Calculated properties

crystal; case; method; remark; result
Si0.5Ge0.5(100) fully covered by OH–Si–Ge–H dimers, with the adsorbates on alternating sides of the row; etch step (*Ge)(*GeH)(*Si)Si(OH) + H2O(g) + H2O(g) → (*Ge)(*GeH)Si(OH)2 + *SiH + H2O(g) (H2O breaking the Si-Si back bond, with a second H2O as the proton's relay), 1.22 nm² surface cell, reaction at Si breaking its 2.36 Å bond, initial-state bond distances 1.66 Å (O), 2.36 Å (Si), 2.40 Å (Ge) and 2.47 Å (Ge); HSE06-D3(BJ)//r2SCAN+rVV10; "its k-points omit Γ, so the gap may be too wide; one random arrangement of the alloy"; vacuum-aligned lowest unoccupied level of the product slab, free of gaseous products -2.77 eV
hydroxylated α-cristobalite SiO2(101) (single silanols, 4.9 OH/nm²); "reaction O-ZrCl3* + H → O-ZrCl2* + HCl (ligand's removal by a hydrogen atom; following O-H* + ZrCl4 → O-ZrCl3* + HCl; the grafted Zr is bonded to one O and one OH of the surface), periodic cell with a 1.63 nm² cross section"; HSE06-D3(BJ)//r2SCAN+rVV10; -; lowest unoccupied energy level of the product slab with respect to vacuum, without any gaseous by-product -2.42 eV
Si(111) with a monolayer of H (one on each outermost Si atom); etch step (*Si)GeH2F + HF(g) + H2O(g) → *SiH + GeH2F2(g) + H2O(g) (HF breaking the last Ge-Si back bond, with H2O as the proton's relay), periodic slab with a lateral area of 1.15 nm²; HSE06-D3(BJ)//r2SCAN+rVV10; its k-points omit Γ, so the gap may be too wide; vacuum-aligned lowest unoccupied level of the product slab, free of gaseous products -3.45 eV
Ge(110) with a monolayer of H (one on each outermost Ge atom); etch step (*Ge)(*GeH)2GeH + HF(g) + NH3(g) → (*Ge)(*GeH)2GeF + H2(g) + NH3(g) (HF replacing H, with NH3 as the proton's relay), periodic slab with a lateral area of 1.36 nm²; r2SCAN+rVV10; its k-points omit Γ, so the gap may be too wide; vacuum-aligned lowest unoccupied level of the product slab, free of gaseous products -3.05 eV
otherwise H-covered AlN(0001); reaction NH2* + H* → NH3(g) (recombinative desorption) at two neighbouring top atoms (Al-NH2 and Al-H), H on three top atoms in four, 1.00 nm² cell; HSE06-D3(BJ)//r2SCAN+rVV10; "its k-points omit Γ, so the gap may be too wide; the surface rearranged as it relaxed"; lowest unoccupied energy level of the product slab with respect to vacuum, without any gaseous by-product -3.94 eV
4H-SiC(000-1) slab with the remaining surface sites capped by H atoms; "reaction CH3* + H* → CH2* + H2(g) (elimination from an adsorbed fragment; the group's H leaves with the other site's H) at two neighbouring top atoms (C-CH3 and C-H), periodic cell with a 0.98 nm² cross section"; HSE06-D3(BJ)//r2SCAN+rVV10; its k-points omit Γ, so the gap may be too wide; lowest unoccupied energy level of the product slab with respect to vacuum, without any gaseous by-product -2.80 eV
β-Si3N4(0001) with 6.0 NH2 and 6.0 NH per nm²; etch step (*N)2(*NH)Si(OCH3) + HF(g) + H2O(g) → (*N)2(*NH)SiF + CH3OH(g) + H2O(g) (HF replacing OCH3, with H2O as the proton's relay), 1.50 nm² cell; HSE06-D3(BJ)//r2SCAN+rVV10; -; vacuum-aligned lowest unoccupied level of the product slab, free of gaseous products -0.74 eV